- the gas-phase reaction [Sc(NEtMe)3]2 → 2 Sc(NEtMe)3: a collision-limit estimate on r2SCAN-D4//PBE0-D3(BJ) (remark: not checked against measurements) log10 of the upper-bound first-order rate constant (s⁻¹) in the high-pressure limit at 200 °C -5.0, log10 of the upper-bound first-order rate constant (s⁻¹) in the high-pressure limit at 300 °C -0.5, log10 of the upper-bound first-order rate constant (s⁻¹) in the high-pressure limit at 400 °C 2.7
- gas-phase reaction PtF6 → PtF5 + F: a collision-limit estimate on ωB97M-V//PBE0-D3(BJ) (remark: not checked against measurements; the functionals disagree widely; spin-orbit coupling is treated only roughly) log10 of the upper-bound first-order rate constant (s⁻¹) in the high-pressure limit at 200 °C -1.5, log10 of the upper-bound first-order rate constant (s⁻¹) in the high-pressure limit at 300 °C 2.0, log10 of the upper-bound first-order rate constant (s⁻¹) in the high-pressure limit at 400 °C 4.4
- gas-phase reaction CoCp(CO)(NMe3) → CoCp(CO) + NMe3: a collision-limit estimate on PBE0-D3(BJ) (remark: not checked against measurements; a ground state's spin is unsure) log10 of the upper-bound first-order rate constant (s⁻¹) in the high-pressure limit at 200 °C 11.7, log10 of the upper-bound first-order rate constant (s⁻¹) in the high-pressure limit at 300 °C 12.7
- gas-phase reaction GeCl3(OiPr) → GeCl2(OiPr) + Cl: a collision-limit estimate on r2SCAN-D4//PBE0-D3(BJ) (remark: not checked against measurements) log10 of the upper-bound first-order rate constant (s⁻¹) in the high-pressure limit at 200 °C -23.0, log10 of the upper-bound first-order rate constant (s⁻¹) in the high-pressure limit at 300 °C -15.9, log10 of the upper-bound first-order rate constant (s⁻¹) in the high-pressure limit at 400 °C -11.0
- gas-phase reaction GaCl3(NH2Me) → GaCl3 + MeNH2: a collision-limit estimate on r2SCAN-D4//PBE0-D3(BJ) (remark: not checked against measurements) log10 of the upper-bound first-order rate constant (s⁻¹) in the high-pressure limit at 200 °C 1.7, log10 of the upper-bound first-order rate constant (s⁻¹) in the high-pressure limit at 300 °C 4.5, log10 of the upper-bound first-order rate constant (s⁻¹) in the high-pressure limit at 400 °C 6.5
- gas-phase reaction Pb(NH2)4 → Pb(NH2)3 + NH2: a collision-limit estimate on CCSD(T)//PBE0-D3(BJ) (remark: not checked against measurements) log10 of the upper-bound first-order rate constant (s⁻¹) in the high-pressure limit at 200 °C -4.4, log10 of the upper-bound first-order rate constant (s⁻¹) in the high-pressure limit at 300 °C -0.4, log10 of the upper-bound first-order rate constant (s⁻¹) in the high-pressure limit at 400 °C 2.4
- gas-phase reaction GeMe2(NH2)2 → GeMe2(NH2) + NH2: a collision-limit estimate on r2SCAN-D4//PBE0-D3(BJ) (remark: not checked against measurements) log10 of the upper-bound first-order rate constant (s⁻¹) in the high-pressure limit at 200 °C -18.7, log10 of the upper-bound first-order rate constant (s⁻¹) in the high-pressure limit at 300 °C -12.2, log10 of the upper-bound first-order rate constant (s⁻¹) in the high-pressure limit at 400 °C -7.6
- gas-phase reaction GaBr2 → GaBr + Br: a collision-limit estimate on ωB97M(2)//PBE0-D3(BJ) (remark: not checked against measurements) log10 of the upper-bound first-order rate constant (s⁻¹) in the high-pressure limit at 200 °C -0.9, log10 of the upper-bound first-order rate constant (s⁻¹) in the high-pressure limit at 300 °C 1.9, log10 of the upper-bound first-order rate constant (s⁻¹) in the high-pressure limit at 400 °C 3.8
- gas-phase reaction SeMe(SMe) → SeMe + SMe: a collision-limit estimate on CCSD(T)//PBE0-D3(BJ) (remark: not checked against measurements) log10 of the upper-bound first-order rate constant (s⁻¹) in the high-pressure limit at 200 °C -7.9, log10 of the upper-bound first-order rate constant (s⁻¹) in the high-pressure limit at 300 °C -3.4, log10 of the upper-bound first-order rate constant (s⁻¹) in the high-pressure limit at 400 °C -0.3
- gas-phase reaction ZnH(OiPr) → ZnH + OiPr: a collision-limit estimate on ωB97M-V//PBE0-D3(BJ) (remark: not checked against measurements; unsure, as CCSD(T) disagrees) log10 of the upper-bound first-order rate constant (s⁻¹) in the high-pressure limit at 200 °C -22.8, log10 of the upper-bound first-order rate constant (s⁻¹) in the high-pressure limit at 300 °C -15.6, log10 of the upper-bound first-order rate constant (s⁻¹) in the high-pressure limit at 400 °C -10.6
- the gas-phase reaction TiCl3Br → TiCl2Br + Cl: a collision-limit estimate on ωB97M-V//PBE0-D3(BJ) (remark: not checked against measurements) log10 of the upper-bound first-order rate constant (s⁻¹) in the high-pressure limit at 200 °C -21.3, log10 of the upper-bound first-order rate constant (s⁻¹) in the high-pressure limit at 300 °C -14.6, log10 of the upper-bound first-order rate constant (s⁻¹) in the high-pressure limit at 400 °C -9.9
- gas-phase reaction ScCp2(SMe) → ScCp2 + SMe: a collision-limit estimate on ωB97M-V//PBE0-D3(BJ) (remark: not checked against measurements) log10 of the upper-bound first-order rate constant (s⁻¹) in the high-pressure limit at 200 °C -18.2, log10 of the upper-bound first-order rate constant (s⁻¹) in the high-pressure limit at 300 °C -11.7, log10 of the upper-bound first-order rate constant (s⁻¹) in the high-pressure limit at 400 °C -7.1
- gas-phase reaction Cu(nacnac)(N2) → Cu(nacnac) + N2, nacnac: N,N'-dimethyl-2,4-pentanediiminato: a collision-limit estimate on r2SCAN-D4//PBE0-D3(BJ) (remark: not checked against measurements) log10 of the upper-bound first-order rate constant (s⁻¹) in the high-pressure limit at 200 °C 7.0, log10 of the upper-bound first-order rate constant (s⁻¹) in the high-pressure limit at 300 °C 8.8, log10 of the upper-bound first-order rate constant (s⁻¹) in the high-pressure limit at 400 °C 10.0
- the gas-phase reaction Mo(OEt)6 → Mo(OEt)5 + OEt: a collision-limit estimate on r2SCAN-D4//PBE0-D3(BJ) (remark: not checked against measurements) log10 of the upper-bound first-order rate constant (s⁻¹) in the high-pressure limit at 200 °C -5.7, log10 of the upper-bound first-order rate constant (s⁻¹) in the high-pressure limit at 300 °C -1.0, log10 of the upper-bound first-order rate constant (s⁻¹) in the high-pressure limit at 400 °C 2.3
- gas-phase reaction MoMeCl5 → MoCl5 + Me: a collision-limit estimate on r2SCAN-D4//PBE0-D3(BJ) (remark: not checked against measurements; at the collision or kT/h limit) log10 of the upper-bound first-order rate constant (s⁻¹) in the high-pressure limit at 200 °C 13.0, log10 of the upper-bound first-order rate constant (s⁻¹) in the high-pressure limit at 300 °C 13.1
- gas-phase reaction WCl4(OiPr)2 → WCl4(OiPr) + OiPr: a collision-limit estimate on ωB97M-V//PBE0-D3(BJ) (remark: not checked against measurements; unsure, as CCSD(T) disagrees) log10 of the upper-bound first-order rate constant (s⁻¹) in the high-pressure limit at 200 °C -8.1, log10 of the upper-bound first-order rate constant (s⁻¹) in the high-pressure limit at 300 °C -3.0, log10 of the upper-bound first-order rate constant (s⁻¹) in the high-pressure limit at 400 °C 0.6
- gas-phase reaction RhF3 → RhF2 + F: a collision-limit estimate on ωB97M(2)//PBE0-D3(BJ) (remark: not checked against measurements) log10 of the upper-bound first-order rate constant (s⁻¹) in the high-pressure limit at 200 °C -11.4, log10 of the upper-bound first-order rate constant (s⁻¹) in the high-pressure limit at 300 °C -6.7, log10 of the upper-bound first-order rate constant (s⁻¹) in the high-pressure limit at 400 °C -3.3
- gas-phase reaction ZrCl3(dmae) → ZrCl3 + dmae, dmae: 2-dimethylaminoethoxo: a collision-limit estimate on PBE0-D3(BJ) (remark: not checked against measurements) log10 of the upper-bound first-order rate constant (s⁻¹) in the high-pressure limit at 200 °C -36.2, log10 of the upper-bound first-order rate constant (s⁻¹) in the high-pressure limit at 300 °C -26.3, log10 of the upper-bound first-order rate constant (s⁻¹) in the high-pressure limit at 400 °C -19.4
- gas-phase reaction AsH2Et → AsH2 + Et: a collision-limit estimate on ωB97M-V//PBE0-D3(BJ) (remark: not checked against measurements) log10 of the upper-bound first-order rate constant (s⁻¹) in the high-pressure limit at 200 °C -8.5, log10 of the upper-bound first-order rate constant (s⁻¹) in the high-pressure limit at 300 °C -3.7, log10 of the upper-bound first-order rate constant (s⁻¹) in the high-pressure limit at 400 °C -0.3
- gas-phase reaction BCl2(acac) → BCl2 + acac, acac: acetylacetonato: a collision-limit estimate on ωB97M(2)//PBE0-D3(BJ) (remark: not checked against measurements) log10 of the upper-bound first-order rate constant (s⁻¹) in the high-pressure limit at 200 °C -41.3, log10 of the upper-bound first-order rate constant (s⁻¹) in the high-pressure limit at 300 °C -30.4, log10 of the upper-bound first-order rate constant (s⁻¹) in the high-pressure limit at 400 °C -22.8
- gas-phase reaction Ga(guan)3 → Ga(guan)2 + guan, guan: N,N'-diisopropyl-2-dimethylamidoguanidinato: a collision-limit estimate on PBE0-D3(BJ) (remark: not checked against measurements) log10 of the upper-bound first-order rate constant (s⁻¹) in the high-pressure limit at 200 °C -11.6, log10 of the upper-bound first-order rate constant (s⁻¹) in the high-pressure limit at 300 °C -5.6, log10 of the upper-bound first-order rate constant (s⁻¹) in the high-pressure limit at 400 °C -1.5
- gas-phase reaction Zr(NMe2)3(acac) → Zr(NMe2)3 + acac, acac: acetylacetonato: a collision-limit estimate on ωB97M(2)//PBE0-D3(BJ) (remark: not checked against measurements) log10 of the upper-bound first-order rate constant (s⁻¹) in the high-pressure limit at 200 °C -35.3, log10 of the upper-bound first-order rate constant (s⁻¹) in the high-pressure limit at 300 °C -25.5, log10 of the upper-bound first-order rate constant (s⁻¹) in the high-pressure limit at 400 °C -18.6
- gas-phase reaction PbH2 → PbH + H: a collision-limit estimate on ωB97M(2)//PBE0-D3(BJ) (remark: not checked against measurements; spin-orbit coupling is treated only roughly) log10 of the upper-bound first-order rate constant (s⁻¹) in the high-pressure limit at 200 °C -7.2, log10 of the upper-bound first-order rate constant (s⁻¹) in the high-pressure limit at 300 °C -3.2, log10 of the upper-bound first-order rate constant (s⁻¹) in the high-pressure limit at 400 °C -0.4
- gas-phase reaction BCl2(OSiH3) → BCl2 + OSiH3: a collision-limit estimate on ωB97M-V//PBE0-D3(BJ) (remark: not checked against measurements) log10 of the upper-bound first-order rate constant (s⁻¹) in the high-pressure limit at 200 °C -50.3, log10 of the upper-bound first-order rate constant (s⁻¹) in the high-pressure limit at 300 °C -38.2, log10 of the upper-bound first-order rate constant (s⁻¹) in the high-pressure limit at 400 °C -29.7
- the gas-phase reaction AlCp3 → AlCp2 + Cp: a collision-limit estimate on CCSD(T)//PBE0-D3(BJ) (remark: not checked against measurements) log10 of the upper-bound first-order rate constant (s⁻¹) in the high-pressure limit at 200 °C -10.1, log10 of the upper-bound first-order rate constant (s⁻¹) in the high-pressure limit at 300 °C -4.9, log10 of the upper-bound first-order rate constant (s⁻¹) in the high-pressure limit at 400 °C -1.3
- gas-phase reaction Si(OMe)3(dmp) → Si(OMe)3 + dmp, dmp: 3-dimethylaminopropyl: a collision-limit estimate on CCSD(T)//PBE0-D3(BJ) (remark: not checked against measurements) log10 of the upper-bound first-order rate constant (s⁻¹) in the high-pressure limit at 200 °C -22.2, log10 of the upper-bound first-order rate constant (s⁻¹) in the high-pressure limit at 300 °C -14.5, log10 of the upper-bound first-order rate constant (s⁻¹) in the high-pressure limit at 400 °C -9.2
- the gas-phase reaction YCp3(CO) → YCp3 + CO: a collision-limit estimate on r2SCAN-D4//PBE0-D3(BJ) (remark: not checked against measurements) log10 of the upper-bound first-order rate constant (s⁻¹) in the high-pressure limit at 200 °C 11.0, log10 of the upper-bound first-order rate constant (s⁻¹) in the high-pressure limit at 300 °C 12.1, log10 of the upper-bound first-order rate constant (s⁻¹) in the high-pressure limit at 400 °C 12.8
- gas-phase reaction Cu(tfac) → Cu + tfac, tfac: trifluoroacetylacetonato: a collision-limit estimate on r2SCAN-D4//PBE0-D3(BJ) (remark: not checked against measurements) log10 of the upper-bound first-order rate constant (s⁻¹) in the high-pressure limit at 200 °C -21.9, log10 of the upper-bound first-order rate constant (s⁻¹) in the high-pressure limit at 300 °C -15.1, log10 of the upper-bound first-order rate constant (s⁻¹) in the high-pressure limit at 400 °C -10.3
- gas-phase reaction WF3 → WF2 + F: a collision-limit estimate on PBE0-D3(BJ) (remark: not checked against measurements; spin-orbit coupling is treated only roughly; a ground state's spin is unsure) log10 of the upper-bound first-order rate constant (s⁻¹) in the high-pressure limit at 200 °C -44.4, log10 of the upper-bound first-order rate constant (s⁻¹) in the high-pressure limit at 300 °C -34.0, log10 of the upper-bound first-order rate constant (s⁻¹) in the high-pressure limit at 400 °C -26.7
- gas-phase reaction WCl4(OiPr)2 → WCl3(OiPr)2 + Cl: a collision-limit estimate on r2SCAN-D4//PBE0-D3(BJ) (remark: not checked against measurements; the functionals disagree widely) log10 of the upper-bound first-order rate constant (s⁻¹) in the high-pressure limit at 200 °C -13.6, log10 of the upper-bound first-order rate constant (s⁻¹) in the high-pressure limit at 300 °C -8.1, log10 of the upper-bound first-order rate constant (s⁻¹) in the high-pressure limit at 400 °C -4.2
- gas-phase reaction GaH2(NHtBu) → GaH2 + NHtBu: a collision-limit estimate on PBE0-D3(BJ) (remark: not checked against measurements) log10 of the upper-bound first-order rate constant (s⁻¹) in the high-pressure limit at 200 °C -19.7, log10 of the upper-bound first-order rate constant (s⁻¹) in the high-pressure limit at 300 °C -12.9, log10 of the upper-bound first-order rate constant (s⁻¹) in the high-pressure limit at 400 °C -8.2
- gas-phase reaction LaCl3(py) → LaCl3 + pyridine, py: pyridine: a collision-limit estimate on r2SCAN-D4//PBE0-D3(BJ) (remark: not checked against measurements) log10 of the upper-bound first-order rate constant (s⁻¹) in the high-pressure limit at 200 °C 4.3, log10 of the upper-bound first-order rate constant (s⁻¹) in the high-pressure limit at 300 °C 6.8, log10 of the upper-bound first-order rate constant (s⁻¹) in the high-pressure limit at 400 °C 8.5